{"compound": "P at the Σ5 (310)[001] symmetric tilt grain boundary in bcc W", "system": "1.26 solute atoms per nm²", "method": "RPBE", "remark": "the same calculation in r2SCAN missed its lab check", "segregation energy from its most stable site in bulk W (negative if bound) (most stable site) [eV]": -2.57}